At the r2SCAN+U level, cryolite-type trisodium hexafluorochromate shows a density of 3.22 g/cm³ and an energy above competing phases of -40 meV/atom.
According to PBE, Fe5B2P (I4/mcm) has a density of 7.21 g/cm³, an energy above competing phases of -1 meV/atom, a cohesive energy of 5.46 eV/atom and a states at Fermi level of 0.88 per eV per atom.
According to PBE, Ti₇Fe₉Si₂ (R3̄m) has a density of 6.32 g/cm³, an energy above competing phases of 90 meV/atom, a cohesive energy of 5.47 eV/atom and a states at Fermi level of 0.60 per eV per atom.
At the r2SCAN level, LiCuGe (Fmmm) shows a density of 5.49 g/cm³, an energy above competing phases of 51 meV/atom, a cohesive energy of 3.31 eV/atom and a states at Fermi level of 0.21 per eV per atom.
According to PBE, Co₂CrCl₇ (Cmcm) has a density of 2.64 g/cm³, an energy above competing phases of 29 meV/atom and a cohesive energy of 3.23 eV/atom.
According to r2SCAN+rVV10, K₂AuI (Fm3̄m) has a density of 4.94 g/cm³, an energy above competing phases of 66 meV/atom and a cohesive energy of 2.69 eV/atom.
At the PBE level, KAl(CO3)2 (R-3) shows a density of 2.60 g/cm³, an energy above competing phases of -42 meV/atom and a cohesive energy of 5.81 eV/atom.
According to r2SCAN+U, Ge₂O₃(SO₄) (P1) has a density of 3.82 g/cm³.
At the r2SCAN+rVV10 level, In4SbAs3 (Pmn21) shows a density of 5.64 g/cm³, an energy above competing phases of 17 meV/atom and a cohesive energy of 3.12 eV/atom.
At the r2SCAN level, B2 PdBe shows a density of 8.62 g/cm³, a cohesive energy of 4.53 eV/atom and a states at Fermi level of 0.46 per eV per atom. In experiments on it, the density is 8.54 g/cm³ (X-ray density).
At the r2SCAN level, BaSrThO₄ (Cmc2₁) shows a density of 6.79 g/cm³, an energy above competing phases of 63 meV/atom and a cohesive energy of 6.40 eV/atom.
According to PBE, SrMg₃Pt₃Sn₂ (Cmcm) has a density of 7.92 g/cm³, an energy above competing phases of 108 meV/atom, a cohesive energy of 3.85 eV/atom and a states at Fermi level of 0.43 per eV per atom.
At the r2SCAN level, FeCo₂NiB₄ (Pmm2) shows a density of 7.38 g/cm³, an energy above competing phases of 17 meV/atom, a cohesive energy of 5.70 eV/atom and a states at Fermi level of 0.32 per eV per atom.
At the r2SCAN+rVV10 level, NiTe₃ (R3̄c) shows a density of 7.76 g/cm³, an energy above competing phases of 101 meV/atom, a cohesive energy of 3.19 eV/atom and a states at Fermi level of 0.43 per eV per atom.
According to r2SCAN+rVV10, Ra2SrBi2 (P-3m1) has a density of 6.77 g/cm³, an energy above competing phases of 74 meV/atom and a cohesive energy of 3.07 eV/atom.
At the r2SCAN level, trilithium heptaphosphide (Li₃P₇) (R3m) shows a density of 1.88 g/cm³, an energy above competing phases of 63 meV/atom and a cohesive energy of 3.21 eV/atom.